- CoCuSn3 [#186]: r2SCAN meta-GGA formation energy 0.05 eV atom⁻¹
- Y2Pt6B [#225]: r2SCAN meta-GGA formation energy -1.05 eV atom⁻¹
- GaB4N3P2 [#160]: r2SCAN meta-GGA formation energy -0.41 eV atom⁻¹
- Zr3TiO [#221]: MACE-MPA-0 (machine-learned potential) formation energy -1.09 eV atom⁻¹